1. YRh2As2 (space group P4/nmm): PET-MAD-S 1.6 (machine-learned potential) (remark: without LO-TO splitting) ω_max(Γ) 284 1/cm
2. Zr2Co2Au (space group P4/mbm): EAM (force field) (remark: doubtful: it relaxed to a cell whose proportions differ from the given one's by over 8%; without LO-TO splitting) ω_max(Γ) 276 1/cm
3. Sc4ZrN5 (space group Immm): GGA-PBEsol (remark: without LO-TO splitting) ω_max(Γ) 568 1/cm
4. Al1 Ba1 Zn2 (space group R3m): GGA-PBEsol (remark: without LO-TO splitting) ω_max(Γ) 256 1/cm
5. Sc1 Te1 Zr1 (space group P4/nmm): PET-OMat-S (machine-learned potential) (remark: without LO-TO splitting) ω_max(Γ) 249 1/cm
6. Pd5 Se1 (space group C2/m): GGA-PBEsol (remark: without LO-TO splitting) ω_max(Γ) 219 1/cm
7. FrCuO (space group Cmcm): GGA-PBEsol (remark: without LO-TO splitting) ω_max(Γ) 617 1/cm
8. ordered SnSi1.5Ge0.5C2 (space group Imm2): SevenNet-0 (machine-learned potential) (remark: without LO-TO splitting) ω_max(Γ) 793 1/cm
9. Co3 Fe4 (space group R-3m): GGA-PBEsol (remark: without LO-TO splitting) ω_max(Γ) 279 1/cm
10. IrCo7 (space group R-3m): GGA-PBEsol (remark: without LO-TO splitting) ω_max(Γ) 283 1/cm
11. Al4 Co1 Cu2 (space group C2/m): EAM (force field) (remark: doubtful: it relaxed to a cell whose proportions differ from the given one's by over 8%; without LO-TO splitting) ω_max(Γ) 305 1/cm
12. Cu3 Ni2 Pt1 (space group Cm): MACE-MPA-0 (machine-learned potential) (remark: without LO-TO splitting) ω_max(Γ) 244 1/cm
13. Ir3 V2 Zn1 (space group P4/mmm): PET-OMat-S (machine-learned potential) (remark: without LO-TO splitting) ω_max(Γ) 283 1/cm
14. Cd1 Cu2 S4 Si1 (space group I-42m): GGA-PBEsol (remark: without LO-TO splitting) ω_max(Γ) 500 1/cm
15. Cu1 Se3 Sr1 Y1 (space group P2_1/m): GGA-PBEsol (remark: without LO-TO splitting) ω_max(Γ) 210 1/cm
16. ordered Hg0.2Zn0.8Se0.2Te0.8 (space group R3m): Stillinger-Weber (force field) (remark: without LO-TO splitting) ω_max(Γ) 301 1/cm
17. Fe3 Pt1 (space group I4/mmm): MEAM (force field) (remark: without LO-TO splitting) ω_max(Γ) 232 1/cm
18. Mn2 Nb1 Zr1 (space group Fm-3m): GGA-PBEsol (remark: without LO-TO splitting) ω_max(Γ) 244 1/cm
19. Pd1 Se2 Sn1 (space group R-3m): GGA-PBEsol (remark: without LO-TO splitting) ω_max(Γ) 149 1/cm
20. Al2 Ga1 Hf3 Pd1 Rh2 (space group Amm2): GGA-PBEsol (remark: without LO-TO splitting) ω_max(Γ) 328 1/cm
21. Ag1 In2 Na1 Te4 (space group I-42m): PET-OMat-S (machine-learned potential) (remark: without LO-TO splitting) ω_max(Γ) 177 1/cm
22. Al1 Au6 Y1 (space group C2/m): GGA-PBEsol (remark: without LO-TO splitting) ω_max(Γ) 265 1/cm
23. WPd4 (space group I4/m): EAM (force field) (remark: without LO-TO splitting) ω_max(Γ) 178 1/cm
24. Pd2 Pt7 (space group P-31m): GGA-PBEsol (remark: without LO-TO splitting) ω_max(Γ) 198 1/cm
25. As2 Rh1 Sc6 (space group P-62m): SevenNet-0 (machine-learned potential) (remark: without LO-TO splitting) ω_max(Γ) 232 1/cm
26. F6 K2 Na1 Zn1 (space group Fm-3m): GGA-PBEsol (remark: without LO-TO splitting) ω_max(Γ) 470 1/cm
27. Mn1 Sc1 Si1 (space group P4/nmm): GGA-PBEsol (remark: without LO-TO splitting) ω_max(Γ) 382 1/cm
28. Fe2 Ni1 Pt1 (space group R-3m): MACE-MPA-0 (machine-learned potential) (remark: without LO-TO splitting) ω_max(Γ) 242 1/cm
29. Mg1 Rh2 Ta1 (space group I4/mmm): PET-OMAD-S (machine-learned potential) (remark: without LO-TO splitting) ω_max(Γ) 324 1/cm
30. Au1 La1 Si1 Zn2 (space group Imm2): SevenNet-0 (machine-learned potential) (remark: without LO-TO splitting) ω_max(Γ) 267 1/cm
31. CaPtPdGa2 (space group P4/nmm): PET-OMAD-S (machine-learned potential) (remark: without LO-TO splitting) ω_max(Γ) 238 1/cm
32. Co4 Ir1 Ru2 (space group R3m): r²SCAN (remark: doubtful; without LO-TO splitting) ω_max(Γ) 267 1/cm